According to r2SCAN, a neutral interstitial Zn atom in BaSi2 (barium disilicide) (P6/mmm, #191) (36-atom host supercell) has a largest displacement of a host atom of 0.403 angstrom. According to r2SCAN, a neutral H interstitial in Sn2Ge3Si3 (Amm2) (32-atom cell) has a largest displacement of a host atom of 0.502 angstrom. At the r2SCAN level, a neutral native Hg interstitial in HgFr2F6 (Fm-3m, #225) (36-atom host supercell) shows a largest displacement of a host atom of 0.334 angstrom. According to r2SCAN, a neutral vacant O site (3-fold site) in CdSr2TeO6 (C2/m, #12) (30-atom host supercell) has a largest displacement of a host atom of 0.244 angstrom. At the r2SCAN level, a neutral interstitial O atom in HfCo2CSi (Cmcm, #63) (30-atom host supercell) shows a largest displacement of a host atom of 0.302 angstrom. According to HSE06, a neutral native Cl interstitial in InNa3Cl6 (R3, #146) (30-atom host supercell) has a largest displacement of a host atom of 1.273 angstrom. At the r2SCAN level, a neutral H interstitial in MnFe5CoNi (Immm) (32-atom cell) shows a largest displacement of a host atom of 0.233 angstrom. At the r2SCAN+rVV10 level, a neutral native Se interstitial in MoW3S7Se (Pm, #6) (24-atom host supercell) (remark: doubtful: the cells may differ in a second way, such as a distortion that only some of them made, so their differences needn't come from the stated change) shows a largest displacement of a host atom of 1.027 angstrom. According to r2SCAN, a neutral C interstitial in hcp Cd (P63/mmc) (36-atom cell) has a largest displacement of a host atom of 0.219 angstrom. According to r2SCAN, a neutral native C interstitial in RbC3O3 (rubidium rhodizonate) (C2/m, #12) (28-atom host supercell) has a largest displacement of a host atom of 0.997 angstrom. According to r2SCAN, neutral Ca on the Pd site (site 3 of 4) in GaPd7Ca2P3 (I-4m2, #119) (26-atom host supercell) has a largest displacement of a host atom of 0.353 angstrom. According to r2SCAN+D3(BJ), a neutral S interstitial in In2Ga2S3Se3 (Cm) (30-atom cell) has a largest displacement of a host atom of 0.710 angstrom. According to HSE06, a neutral Ar interstitial in Tl2ZrSe3 (P21/m) (24-atom cell) has a largest displacement of a host atom of 0.446 angstrom. At the PBEsol level, a neutral interstitial H atom in SnSi11 (P31m, #157) (36-atom host supercell) shows a largest displacement of a host atom of 0.601 angstrom. At the r2SCAN level, a neutral interstitial H atom in Pt3NbCa2Ge4 (P-4m2, #115) (30-atom host supercell) shows a largest displacement of a host atom of 0.088 angstrom. At the r2SCAN level, a neutral interstitial Li atom in GaMnInF6 (P312, #149) (27-atom host supercell) shows a largest displacement of a host atom of 1.732 angstrom. At the r2SCAN level, a neutral H interstitial in AgCuO2 (P63/mmc) (32-atom cell) shows a largest displacement of a host atom of 0.556 angstrom. According to rVV10, a neutral Ga interstitial in GaCl (C2/m) (32-atom cell) has a largest displacement of a host atom of 0.398 angstrom. According to r2SCAN, a neutral interstitial B atom in CoRh9Ir2 (P4/mmm, #123) (48-atom host supercell) (remark: not the ground state) has a largest displacement of a host atom of 0.142 angstrom. At the r2SCAN level, a neutral native Pd interstitial in PdBaSbO6 (P312, #149) (27-atom host supercell) shows a largest displacement of a host atom of 0.270 angstrom. At the r2SCAN level, a neutral N interstitial in BaSr2Ca3 (P4/mmm) (24-atom cell) shows a largest displacement of a host atom of 0.766 angstrom. According to r2SCAN, a neutral Sb interstitial in Sr2Ag4SbAs3 (P-4m2) (30-atom cell) has a largest displacement of a host atom of 1.336 angstrom. According to r2SCAN, a neutral Zr vacancy (17-fold site) in Zr5Pb3O (P63/mcm) (36-atom cell) has a largest displacement of a host atom of 0.276 angstrom. According to PBEsol, a neutral native F interstitial in AgReF6 (R-3, #148) (32-atom host supercell) has a largest displacement of a host atom of 1.381 angstrom. At the r2SCAN level, a neutral interstitial Cu atom in RhSrO6I (P312, #149) (27-atom host supercell) shows a largest displacement of a host atom of 0.137 angstrom. According to r2SCAN, a neutral O vacancy (site 1 of 3) in RbTaP2O8 (C2/m) (36-atom cell) has a largest displacement of a host atom of 0.486 angstrom. At the r2SCAN level, a neutral interstitial O atom in LuLi3Br6 (C2, #5) (50-atom host supercell) shows a largest displacement of a host atom of 0.915 angstrom. At the r2SCAN level, a neutral Ga interstitial in In5GaP3As3 (Pm) (24-atom cell) shows a largest displacement of a host atom of 0.121 angstrom. According to PBEsol, a neutral interstitial Cu atom in TlGdS2 (R-3m, #166) (28-atom host supercell) has a largest displacement of a host atom of 0.630 angstrom. According to r2SCAN, a neutral native P interstitial in Ga3P2As (Pmn21, #31) (24-atom host supercell) has a largest displacement of a host atom of 1.325 angstrom. At the r2SCAN level, a neutral C vacancy (site 5 of 5) in Si7C5 (Pm) (24-atom cell) shows a largest displacement of a host atom of 0.327 angstrom. At the r2SCAN level, a neutral native Rb interstitial in PtNaRbF6 (P312, #149) (27-atom host supercell) shows a largest displacement of a host atom of 0.294 angstrom.